DFT results

Q: What does HSE06 on r2SCAN geometries give for a Ga atom (bonded to 4 O; 3.59 Å from the defect) at interstitial H (charge -1; as H on metal; nearest metals Zn at 1.7 Å, In at 1.9 Å, Zn at 2.9 Å, In at 2.9 Å and In at 3.4 Å) in amorphous InGaZnO4 of low density (5.53 g/cm³) (remark: such values missed their lab check; a learned potential made the glass; usually not the lowest form at this charge; the sign means little, as η is near 1)?
A: The quadrupole coupling C_Q of ⁷¹Ga is 13.8 MHz.